Simulation summary

PBEsol gives Ti₆₀N₁₅O₂₅ with an amorphous structure (melted and then quenched) (remark: a learned potential made the glass) a typical nearest-neighbour N–N separation of 2.94 Å, a typical separation between each N atom and its closest O atom of 2.79 Å, a typical separation between each N atom and its closest Ti atom of 1.99 Å, a typical nearest-neighbour O–O separation of 2.61 Å, a typical separation between each O atom and its closest Ti atom of 1.98 Å and a typical nearest-neighbour Ti–Ti separation of 2.72 Å.

PBEsol predicts that Ir₅₄Ta₃₆N₁₀ with an amorphous structure (melted and then quenched) (remark: a learned potential made the glass) has a typical nearest-neighbour N–N separation of 2.81 Å, a typical separation between each N atom and its closest Ta atom of 2.03 Å, a typical separation between each N atom and its closest Ir atom of 2.22 Å, a typical nearest-neighbour Ta–Ta separation of 3.04 Å, a typical separation between each Ta atom and its closest Ir atom of 2.58 Å and a typical nearest-neighbour Ir–Ir separation of 2.62 Å.